Calculated properties

When a Ga atom (neighbours O at 1.81, 1.82, 1.83 and 1.88 Å; nearest metal Ga at 2.97 Å; 2.27 Å from the defect) at an O vacancy holding one H (charge 0; as H on metal; the missing O was bonded to 3 Ga; nearest metals Ga at 1.8 Å, Ga at 1.9 Å, Ga at 2.3 Å, Ga at 2.9 Å and Ga at 3.3 Å) in amorphous Ga-Zn-O with Ga:Zn = 5:1 is calculated with r2SCAN (remark: not checked against measurements; a learned potential made the glass; this method's Ga and In couplings were 30 to 70% too small in two measured radicals; the isotropic part lacks core polarization; this form is never the stable one in HSE06), the isotropic ⁶⁹Ga hyperfine coupling is 118 MHz, the principal ⁶⁹Ga hyperfine value (smallest in size) is 114 MHz, the principal ⁶⁹Ga hyperfine value (middle in size) is 115 MHz and the principal ⁶⁹Ga hyperfine value (largest in size) is 126 MHz.

When a Ga atom (neighbours O at 1.85, 1.87 and 1.87 Å; nearest metal Ga at 3.15 Å; 1.87 Å from the defect) with the most spin in its sphere at an O vacancy (charge +1; the missing O was bonded to 1 In, 1 Ga and 1 Zn; nearest metals Ga at 1.9 Å, In at 2.1 Å, Zn at 2.2 Å, Ga at 3.6 Å and Ga at 3.7 Å) in amorphous InGaZnO4 quenched at 3 K/ps is calculated with r2SCAN (remark: not checked against measurements; a learned potential made the glass; this method's Ga and In couplings were 30 to 70% too small in two measured radicals; the isotropic part lacks core polarization; this form is never the stable one in HSE06), the isotropic ⁶⁹Ga hyperfine coupling is 2446 MHz, the principal ⁶⁹Ga hyperfine value (smallest in size) is 2376 MHz, the principal ⁶⁹Ga hyperfine value (middle in size) is 2377 MHz and the principal ⁶⁹Ga hyperfine value (largest in size) is 2584 MHz.

We ran LAK on r2SCAN geometries on a Ga atom (neighbours O at 1.83, 1.84 and 1.91 Å; H at 1.58 Å; nearest metal Ga at 3.04 Å; 1.58 Å from the defect) at an O vacancy holding one H (charge 0; as H on metal; the missing O was bonded to 3 Ga; nearest metals Ga at 2.2 Å, Ga at 2.4 Å, Ga at 2.6 Å, Ga at 3.1 Å and Ga at 3.3 Å) in glassy Ga2O3 (remark: not checked against measurements; a learned potential made the glass; the isotropic part lacks core polarization; this form is never the stable one in HSE06) and found that its isotropic ⁶⁹Ga hyperfine coupling is 13.7 MHz, its principal ⁶⁹Ga hyperfine value (smallest in size) is 8.3 MHz, its principal ⁶⁹Ga hyperfine value (middle in size) is 8.4 MHz and its principal ⁶⁹Ga hyperfine value (largest in size) is 24.5 MHz.